PBEsol at r2SCAN's lattice run on CuAu-I ordered In0.5Ga0.5As, Vac_Ga-S_As, mostly random alloy modeled as a (001) monolayer superlattice of In and Ga, -2 charge state, Cs point symmetry finished: bond length S-Ga (at the defect, 64-site cell, one k-point) = 2.363 Å